- monoclinic SrBi(BO3)2 (C2/c): r2SCAN meta-GGA number of electrons in occupied 2p states per O atom 5.0, centroid of the occupied O 2p PDOS (E_F = 0) -3.68 eV
- monoclinic InIrO4 (P2/c): r2SCAN meta-GGA ⟨q_Bader⟩(In) 2.02 e, ⟨q_Bader⟩(Ir) 2.07 e, ⟨q_Bader⟩(O) -1.02 e
- MgPt3Si2 (C2/m): r2SCAN meta-GGA ρλ along the worst axis 61.5 ×10⁻¹⁶ Ω m²
- Hf2GeAs3 (P-4m2): r2SCAN meta-GGA elastic tensor component C11 211 GPa, elastic tensor component C12 88.5 GPa, elastic tensor component C13 60.6 GPa, elastic tensor component C33 245 GPa, elastic tensor component C44 27.9 GPa, elastic tensor component C66 115 GPa
- orthorhombic KAuTe (Pmma): r2SCAN+rVV10 electron effective mass m* 0.50 m₀
- tetragonal Y5Pd2Te (I4/mcm): r2SCAN meta-GGA imaginary part of the interband dielectric function at 3 eV 6.8, imaginary part of the interband dielectric function at 5 eV 7.5
- TaNi2 (I4/mmm): r2SCAN meta-GGA modulus of elasticity in shear 86.4 GPa, Young's modulus of elasticity 231 GPa, Poisson ratio (ν) 0.34, mass per unit volume 12.8 g/cm³, bulk modulus of elasticity 235 GPa, universal anisotropy index (5G_V/G_R + K_V/K_R − 6) 1.5
- hexagonal Th7Os3 (P63mc): r2SCAN meta-GGA volume 27.6 Å³/atom
- orthorhombic Y4GeCBi (Cmcm): r2SCAN meta-GGA Ge-site V_zz -5.62 ×10²¹ V/m², EFG asymmetry parameter η at the Ge site 0.03, unsigned quadrupole coupling constant (QCC) of Ge 26.6 MHz, highest Ge NQR frequency 4.44 MHz, C-site V_zz 0.87 ×10²¹ V/m², EFG asymmetry parameter η at the C site 0.03
- rhombohedral CsRb2KAu4 (R-3m): HSE06 hybrid DFT calculated E_g 0.38 eV
- rhombohedral Co3IrSb12 (R-3): r2SCAN meta-GGA number of electrons in occupied 3d states per Co atom 8.0, cobalt 3d band centre (filled states only, valence band top at zero) -1.91 eV, number of electrons in occupied 5d states per Ir atom 8.2, iridium 5d band centre (filled states only, valence band top at zero) -3.25 eV, number of electrons in occupied 5s states per Sb atom 1.7, antimony 5s band centre (filled states only, valence band top at zero) -9.52 eV
- tetragonal Rh2MoIn (P4/mmm): r2SCAN meta-GGA DOS(E_F) 0.52 per eV per atom